Calculated properties

## a-W62Zn38
r2SCAN results
remark: a learned potential made the glass
dens.: 14.89 g/cm^3
average coordination number Z: 12.4
average nearest-neighbor bond length: 2.802 Å
formation energy E_f: 0.384 eV/atom

## melt-quenched amorphous Ge47Se39Te14
r2SCAN+rVV10 results
remark: a learned potential made the glass
dens.: 4.982 g/cm^3
tensile modulus: 29.2 GPa
average coordination number Z: 2.90
average nearest-neighbor bond length: 2.542 Å
formation energy E_f: -0.0850 eV/atom

## melt-quenched amorphous HfO2-Nb2O5-SiO2 (molar ratio 61.6:16.3:22.1)
r2SCAN results
remark: a learned potential made the glass
static relative permittivity εr: 16.2

## melt-quenched amorphous La2O3-HfO2-MgO-Al2O3 (molar ratio 47:28.8:19.7:4.5)
r2SCAN results
remark: a learned potential made the glass
static relative permittivity εr: 21.8

## melt-quenched amorphous S39Ge35As26
r2SCAN+rVV10 results
remark: a learned potential made the glass
dens.: 3.868 g/cm^3
tensile modulus: 35.5 GPa
average coordination number Z: 2.94
average nearest-neighbor bond length: 2.365 Å
formation energy E_f: -0.110 eV/atom

## amorphous Zr54Hf46 oxynitride with 25% N
r2SCAN results
remark: a learned potential made the glass
static relative permittivity εr: 24.8

## amorphous Zr36Ta30Ge22Te12 oxide
r2SCAN+rVV10 results
remark: a learned potential made the glass
dens.: 5.884 g/cm^3
tensile modulus: 91.8 GPa
⟨CN_cation⟩: 5.47
average nearest-neighbor bond length: 2.004 Å
formation energy E_f: -2.75 eV/atom

## melt-quenched amorphous SiO2-MgO (molar ratio 57:43)
r2SCAN+rVV10 results
remark: a learned potential made the glass
dens.: 2.671 g/cm^3
tensile modulus: 90.1 GPa
⟨CN_cation⟩: 4.32
average nearest-neighbor bond length: 1.814 Å
formation energy E_f: -2.98 eV/atom

## amorphous Ge25Sb7Se68
r2SCAN with HSE06's shift results
remark: a learned potential made the glass
n at 1550 nm: 2.589

## amorphous Ge24Se76
r2SCAN+D3 results
remark: a learned potential made the glass
energy of formation: -0.128 eV/atom

## amorphous Ge42Ti33Nb6Te19 oxide
r2SCAN with HSE06's shift results
remark: a learned potential made the glass
calculated Tauc optical gap: 4.07 eV
n at 633 nm: 2.016

## melt-quenched amorphous HfO2-Ta2O5-SiO2 (molar ratio 61.2:17.6:21.2)
r2SCAN results
remark: a learned potential made the glass
static relative permittivity εr: 14.9

## melt-quenched amorphous Se44Te36Ge20
r2SCAN with HSE06's shift results
remark: a learned potential made the glass; this method failed a lab check: Tauc gap, between like materials
calculated Tauc optical gap: 0.974 eV

## melt-quenched amorphous ZrO2-SrO (molar ratio 63:37)
r2SCAN results
remark: a learned potential made the glass
static relative permittivity εr: 18.4

## melt-quenched amorphous C9N46Si45 (ρ = 2.861 g/cm³)
r2SCAN results
remark: a learned potential made the glass
static relative permittivity εr: 9.26

## melt-quenched amorphous Te63Ge28Sb9
r2SCAN with HSE06's shift results
remark: a learned potential made the glass
n at 1550 nm: 4.838